Calculated properties

Calculations on the first transition state in the aqueous cleavage of the Ge-Ge bond of Ge(GeH3)(SiH3)(OH)-GeH3 (a cluster model of SiGe) by F⁻ (3 further explicit waters, etchant at 1 mol/L, direct path with no adduct; at this point: Ge-F forms and Ge-Ge breaks) with B3LYP-D4/C-PCM (remark: the vibrations don't confirm a saddle) yield an internuclear distance of the scissile Ge–Ge bond to the leaving group of 3.189 Å, a magnitude of the imaginary wavenumber of 27 cm-1, a forming Ge–F bond distance of 1.851 Å and a forming bond–leaving group bond angle of 74 °.

With rev-vdW-DF2//r2SCAN+rVV10, we obtain for the reaction Ru(EtCp)2 → C14H17Ru* + H* (by C-H scission, and then H2O leaves to the gas, taking the surface's OH with it; Ru(EtCp)2 = bis(ethylcyclopentadienyl)ruthenium) on model native oxide of Cu: Cu₂O(100), bridging OH coverage 5.6 per nm² (supercell area of 1.43 nm²) (remark: not checked against measurements) a reaction energy to the adsorbed products relative to the separated reactants (annealed surface) of -0.74 eV, a reaction energy including product desorption, relative to the separated reactants, with the surface annealed of -0.30 eV and an energy cost of desorbing the volatile by-product of 0.44 eV.

Calculations on the reaction CH3O3S* → CH3O2S* + O* at a full inhibitor layer of methanesulfonic acid (bound by MeSO3H → CH3SO3* + ½ H2; 5.7 per nm²) on bare Ru(0001) slab (supercell area of 1.57 nm²) with RPBE//r2SCAN+rVV10 (remark: r2SCAN+rVV10 missed its lab check on layers' densities and losses) yield a ΔE‡ of 1.60 eV.

Calculations on the band of the bend of SiH bonded to Ge and two Si (mixed with the bend of SiH bonded to three Si; the higher in wavenumber of 2 such; one mode per cell) at the reacting site after the step SiH2* → SiH* + H* (bridging neighbouring atoms of two dimers in one row (Si and Ge)) on otherwise bare Si(001)-2×1 (simulation cell of 2.4 nm²) with r2SCAN+rVV10 (remark: the product may have lower forms) yield a harmonic normal-mode frequency of 628 cm-1 and a harmonic frequency with H replaced by D of 476 cm-1.

With DD-PBE0 on HSE06 geometries, we obtain for P on Si's site next to interstitial H in 4H-SiC in P63mc (4H polytype, charge +1, spin 1/2, on the hexagonal site of Si, about C3v symmetry, nucleus: P with 1 H at 1.75 Å and 3 C at 1.77 Å, part of the defect and with the most spin) (remark: this charge is never the stable one; the isotropic part lacks core polarization) an isotropic component of the phosphorus-31 hyperfine tensor of 397 MHz and a b(³¹P) (A∥ = a + 2b) of 189 MHz.

Calculations on the band of the O-H stretch of hydrogen-bonded OH bonded to Si (the lower in wavenumber of 2 such; one mode per cell) at the reacting site after the step O-H* + Mo(NtBu)2(NMe2)2 → O-Mo(NtBu)2(NMe2)* + HNMe2 on α-cristobalite SiO2(101) with 4.9 single silanols per nm² (1.6 nm² cell) with r2SCAN+rVV10 (remark: not checked against measurements; the product may have lower forms) yield an IR intensity per cell with the field normal to the surface of 400 km/mol.

With RPBE//r2SCAN+rVV10, we obtain for the reaction Al* + 3 F* + H2(g) → Al vacancy + AlHF2(g) + HF(g) at a top Al atom (originally bonded to 3 F and 3 O) on (0001) surface of fluorinated α-Al₂O₃, 10.2 F atoms/nm² (on a reconstructed surface, cell area 1.37 nm²) (remark: r2SCAN+rVV10 missed its lab check on which materials etch; the starting site has a lower form; the surface has many rebuilt forms, and lower ones may exist) an overall ΔE per removed atom of 4.27 eV.

With transition-state theory on r2SCAN+rVV10, we obtain for one NO molecule in FSG (SiOF) with 7 at.% F (modeled as Si₃₆F₈O₆₈) (at the migration bottleneck of one model cell, inside a ring containing 9 Si and 9 O, centre 1.58 Å from the nearest atom of the guest-free glass, minimum guest–host distance 2.38 Å (N–F)) (remark: not checked against measurements; the glass is a bond-switching model; the search can miss sites where the gas takes an electron or reacts; a lower path may be missing; uncertain by an order of magnitude or more; a real film may be far more permeable) a log₁₀[P/(mol m⁻¹ s⁻¹ Pa⁻¹)] (that cell, dilute gas, 25 °C) of -26.4, a log₁₀[P/(mol m⁻¹ s⁻¹ Pa⁻¹)] (that cell, dilute gas, 200 °C) of -22.4, a log₁₀[P/(mol m⁻¹ s⁻¹ Pa⁻¹)] (that cell, dilute gas, 400 °C) of -20.3 and a log₁₀[P/(mol m⁻¹ s⁻¹ Pa⁻¹)] (that cell, dilute gas, 900 °C) of -18.0.

With PBEsol, we obtain for a perovskite BaTiO₃ supercell of 8 formula units with 1 Ti vacancy and 2 O vacancies (zero-stress geometry with Cm symmetry, lowest-energy atomic arrangement found, axes chosen so that apc ≤ bpc ≤ cpc) (remark: the same calculation in PBEsol on the r2SCAN+rVV10 structure missed its lab check) an electronic contribution to the permittivity along a of 5.49, an electronic dielectric constant ε∞ along b of 5.49 and an ε∞ along c of 5.25.

With r2SCAN+rVV10, we obtain for an N atom (in N2; bonded to N) of reacted N2O (split into N2 (on Mo) and O (on Mo)) on O(2×1)/Mo(110) with threefold-hollow adsorption at θ_O = 0.5 (coverage = 0.89/nm2) (remark: other products may be lower) a bond length d(N-N) of 1.11 Å and a z − z(top heavy atom of the adsorbate-free surface) of 2.1 Å.

Calculations on the gas-phase dissociative ionization e⁻ + ZnCl(iPr-amd) → ZnCl⁺ + iPr-amd + 2 e⁻ (iPr-amd: N,N'-diisopropylacetamidinato) with PBE0-D3(BJ)//ωB97X-D3(BJ) (remark: not checked against measurements) yield a thermochemical threshold at 0 K of 12.65 eV.

Calculations on a V_O-N_O pair in beta-Ga₂O₃ (lowest formation energy configuration for each q) with DD-r2SCAN (remark: the supercell may bias an open shell's anisotropy; not checked against measurements) yield a gradient of formation energy against tensile biaxial strain, (001) plane, charge +2, p-type limit (EF at VBM) of -87 meV/% and a formation energy change per unit tensile strain under [100] uniaxial stress, q = +2, EF at the valence band maximum of -6 meV/%.

Calculations on SiClI(ads) → SiCl(ads) + I(ads) on Si-terminated tetragonal MoSi₂(112) with optB88-vdW//rev-vdW-DF2 (remark: not checked against measurements; the surface itself rearranges) yield a ΔE of reaction with adsorbates at infinite separation of -0.19 eV.

Calculations on tricarbonyl(trimethylenemethane)ruthenium adsorbed on a full inhibitor layer of butylamine (bound by BuNH2 → C4H10N* + ½ H2; 6.1 per nm²) on bare Cu(111) slab (supercell area 1.48 nm², p_gas = 10 Pa) with transition-state theory on optB88-vdW//r2SCAN+rVV10 (remark: not checked against measurements; with estimated vibrations) yield a log10 of the equilibrium fractional coverage of the molecular (non-dissociated) precursor state at 250 °C, ignoring its reactions of -10.6.

Calculations on a Ga atom (bonded to 4 O; to 5 O without the defect; 2.17 Å from the defect) at an O vacancy holding two H (charge +2; as one H on metal and a hydroxyl; the missing O was bonded to 4 Ga; nearest metals Ga at 1.8 Å, Ga at 2.0 Å, Ga at 2.2 Å, Ga at 2.2 Å and Ga at 3.3 Å) in amorphous In-Ga-O with In:Ga = 1:2 with LAK on r2SCAN geometries (remark: such values missed their lab check; a learned potential made the glass) yield a ⁷¹Ga quadrupolar coupling constant C_Q of 15.9 MHz.

With ωB97M-V/SMD//B3LYP-D4, we obtain for the fifth transition state in the aqueous cleavage of the Si-N bond of Si(NH2)3-NHSi(OH)3 (a cluster model of silicon nitride) by OH⁻ (3 further explicit waters, etchant at 1 mol/L, associative path; at this point: Si-N breaks) a Si–N(leaving group) Wiberg bond index of 0.17, a central Si atomic charge (IAO) of 1.72 e and a leaving N atom charge (IAO) of -1.01 e.